DFT results

Compound	System	Theory	Remark	Result
amorphous Al$_{2}$O$_{3}$ surface with an OH density of 7.2 nm⁻²	WF6 adsorbed, 1.11 nm² of surface per supercell	transition-state theory on rev-vdW-DF2//r²SCAN+rVV10	not checked against measurements; includes a surface proton's move; one patch of a glass that a learned potential made; the slab has a lower form	k$_{B}$ T² d ln k$_{des}$/dT for molecular desorption at 250 °C 1.29 eV; log10(k$_{des}$/s⁻¹) for molecular desorption at 150 °C 3.3; log10(k$_{des}$/s⁻¹) for molecular desorption at 250 °C 6.2; log10(k$_{des}$/s⁻¹) for molecular desorption at 350 °C 8.2; log10(k$_{des}$/s⁻¹) for molecular desorption at 450 °C 9.6
amorphous SiO$_{2}$ surface with an OH density of 4.1 nm⁻²	butyl(dimethylamino)dimethylsilane adsorbed, 1.45 nm² of surface per supercell	transition-state theory on ωB97M-V//r²SCAN+rVV10	not checked against measurements; one patch of a glass that a learned potential made; the slab has a lower form	k$_{B}$ T² d ln k$_{des}$/dT for molecular desorption at 250 °C 1.11 eV; log10(k$_{des}$/s⁻¹) for molecular desorption at 150 °C 6.4; log10(k$_{des}$/s⁻¹) for molecular desorption at 250 °C 9.0; log10(k$_{des}$/s⁻¹) for molecular desorption at 350 °C 10.7; log10(k$_{des}$/s⁻¹) for molecular desorption at 450 °C 11.9
a-Si$_{3}$N$_{4}$ with 4.3 F/nm² and 4.3 NH/nm²	MoF6 adsorbed, 1.16 nm² of surface per supercell	transition-state theory on r²SCAN+rVV10	not checked against measurements; one patch of a glass that a learned potential made; the slab has a lower form	k$_{B}$ T² d ln k$_{des}$/dT for molecular desorption at 250 °C 0.52 eV; log10 of the frequency factor for molecular desorption in s⁻¹ at 250 °C 17.7; log10(k$_{des}$/s⁻¹) for molecular desorption at 150 °C 11.5; log10(k$_{des}$/s⁻¹) for molecular desorption at 250 °C 12.7
bare Ru(0001) surface	pentakis(dimethylamido)tantalum adsorbed on a full inhibitor layer of aniline (bound by aniline → C6H6N* + ½ H2; 1.9 per nm²), 1.57 nm² of surface per supercell	transition-state theory on optB88-vdW//r²SCAN+rVV10	not checked against measurements; with estimated vibrations	k$_{B}$ T² d ln k$_{des}$/dT for molecular desorption at 250 °C 1.12 eV; log10(k$_{des}$/s⁻¹) for molecular desorption at 150 °C 6.3; log10(k$_{des}$/s⁻¹) for molecular desorption at 250 °C 8.8; log10(k$_{des}$/s⁻¹) for molecular desorption at 350 °C 10.6
bare W(110) surface	tetrakis(dimethylamido)molybdenum adsorbed on a full inhibitor layer of (dimethylamino)trimethylsilane (bound by SiMe3(NMe2) → SiC5H14N* + ½ H2; 2.0 per nm²), less one molecule per cell,, 1.48 nm² of surface per supercell	transition-state theory on r²SCAN+rVV10	not checked against measurements; with estimated vibrations	k$_{B}$ T² d ln k$_{des}$/dT for molecular desorption at 250 °C 3.03 eV; log10 of the frequency factor for molecular desorption in s⁻¹ at 250 °C 23.1; log10(k$_{des}$/s⁻¹) for molecular desorption at 150 °C -12.9; log10(k$_{des}$/s⁻¹) for molecular desorption at 250 °C -6.0; log10(k$_{des}$/s⁻¹) for molecular desorption at 350 °C -1.4
bare amorphous HfO2	tetrakis(dimethylamido)hafnium adsorbed, 1.19 nm² cell	transition-state theory on HSE06-D3(BJ)//r²SCAN+rVV10	not checked against measurements; one patch of a glass that a learned potential made; the adsorbed molecule has a nearly broken bond	k$_{B}$ T² d ln k$_{des}$/dT for molecular desorption at 250 °C 3.90 eV; log10(k$_{des}$/s⁻¹) for molecular desorption at 150 °C -23.1; log10(k$_{des}$/s⁻¹) for molecular desorption at 250 °C -14.2; log10(k$_{des}$/s⁻¹) for molecular desorption at 350 °C -8.2; log10(k$_{des}$/s⁻¹) for molecular desorption at 450 °C -3.9
bare Mo(110) surface	tetrakis(dimethylamido)hafnium adsorbed on a full inhibitor layer of (dimethylamino)trimethylsilane (bound by SiMe3(NMe2) → SiC5H14N* + ½ H2; 2.0 per nm²), less one molecule per cell,, 1.54 nm² of surface per supercell	transition-state theory on rev-vdW-DF2//r²SCAN+rVV10	not checked against measurements; with estimated vibrations	k$_{B}$ T² d ln k$_{des}$/dT for molecular desorption at 250 °C 2.12 eV; log10(k$_{des}$/s⁻¹) for molecular desorption at 150 °C -2.2; log10(k$_{des}$/s⁻¹) for molecular desorption at 250 °C 2.6; log10(k$_{des}$/s⁻¹) for molecular desorption at 350 °C 5.9
amorphous InGaZnO$_{4}$ surface with an OH density of 6.9 nm⁻²	tetrakis(dimethylamido)hafnium adsorbed on a full inhibitor layer of aniline (bound by aniline + OH* → C6H6N* + H2O; 4.3 per nm²), less one molecule per cell,, 1.16 nm² of surface per supercell	transition-state theory on HSE06-D3(BJ)//r²SCAN+rVV10	not checked against measurements; one patch of a glass that a learned potential made; the slab has a lower form; with estimated vibrations	k$_{B}$ T² d ln k$_{des}$/dT for molecular desorption at 250 °C 0.86 eV; log10(k$_{des}$/s⁻¹) for molecular desorption at 150 °C 8.8; log10(k$_{des}$/s⁻¹) for molecular desorption at 250 °C 10.8; log10(k$_{des}$/s⁻¹) for molecular desorption at 350 °C 12.1